DFT results

## rubidium platinum hydride Rb$_{2}$PtH$_{6}$ (Fm$\bar{3}$m), neutral Rb vacancy, 36 atoms per supercell
mBEEF results
calculated widest DOS gap near the Fermi level E$_{F}$: 4.447 eV
calculated HOMO-LUMO energy gap ΔE$_{HL}$: 0.000 eV

## Ga2BP3 (P3m1), neutral Ga vacancy (site 4 of 4), 48-atom cell
PBEsol results
remark: doubtful: the moment doesn't fit the electron count, so bands are partly filled on this k-mesh
calculated widest DOS gap near the Fermi level E$_{F}$: 0.269 eV
calculated HOMO-LUMO energy gap ΔE$_{HL}$: 0.000 eV

## Ni$_{2}$O$_{4}$Si spinel, H substitutional on O, H doping level: 12.5%
DSH results
remark: doubtful
calculated widest DOS gap near the Fermi level E$_{F}$: 2.194 eV

## Ge$_{2}$N$_{2}$O (Cm), Rh substitutional on Ge, site fraction 1/12
HSE06 results
calculated widest DOS gap near the Fermi level E$_{F}$: 2.167 eV
calculated HOMO-LUMO energy gap ΔE$_{HL}$: 2.167 eV
net spin magnetization integrated over the cell: 1 Bohr magnetons
maximum spin magnetic moment on a single atom: 0.509 Bohr magnetons

## InAl5Sb6 (Pm), neutral Sb vacancy (site 6 of 6), 48-atom cell
r2SCAN+rVV10 results
remark: doubtful: the moment doesn't fit the electron count, so bands are partly filled on this k-mesh
calculated widest DOS gap near the Fermi level E$_{F}$: 0.291 eV
calculated HOMO-LUMO energy gap ΔE$_{HL}$: 0.000 eV

## GeNa$_{2}$O$_{4}$Zn (Pc)
optB88-vdW results
calculated widest DOS gap near the Fermi level E$_{F}$: 2.777 eV
calculated HOMO-LUMO energy gap ΔE$_{HL}$: 2.777 eV

## magnesium cadmium tin oxide MgCd$_{2}$SnO$_{4}$ (Amm2), neutral antisite Cd on the Mg sublattice, 32 atoms per supercell
HSE06+D3(BJ) results
remark: doubtful: a label or description may not fit the structure that was computed
calculated widest DOS gap near the Fermi level E$_{F}$: 1.265 eV

## francium cadmium selenide Fr$_{2}$CdSe$_{2}$ (Ibam), Al substitutional on Cd, site fraction 1/6
HSE06 results
calculated widest DOS gap near the Fermi level E$_{F}$: 2.242 eV
calculated HOMO-LUMO energy gap ΔE$_{HL}$: 0.000 eV

## Cu3V2O8 (P21/c), Li substituting for Cu (site 2 of 2), 1 in 6
r2SCAN+rVV10 results
remark: not the ground state
calculated widest DOS gap near the Fermi level E$_{F}$: 0.930 eV
calculated HOMO-LUMO energy gap ΔE$_{HL}$: 0.000 eV
lab value: Cu3V2O8 (phase not stated): band gap 2.0 eV (n-type, approximate)

## chalcopyrite CuGaSe$_{2}$ (I$\bar{4}$2d), B substitutional on Cu, site fraction 1/8
HSE06 results
calculated widest DOS gap near the Fermi level E$_{F}$: 0.816 eV
calculated HOMO-LUMO energy gap ΔE$_{HL}$: 0.000 eV
lab value: undoped CuGaSe2 (chalcopyrite, I-42d): band gap 1.67 eV

## Mg2HfTiN4 (P2/m), Ta substituting for Hf, 1 in 4
vdW-DF-C09 results
calculated widest DOS gap near the Fermi level E$_{F}$: 0.578 eV
calculated HOMO-LUMO energy gap ΔE$_{HL}$: 0.000 eV

## trigonal ErK$_{3}$O$_{8}$V$_{2}$
DD-RSH-CAM results
remark: doubtful
calculated widest DOS gap near the Fermi level E$_{F}$: 6.818 eV